Computed values

DFT-r2SCAN run on Ag3Ga in P-6m2 finished: DOS at the Fermi level = 0.23 per eV per atom
r²SCAN+rVV10 run on AgIBr₅ in P-1 finished: DOS at the Fermi level = 0.16 per eV per atom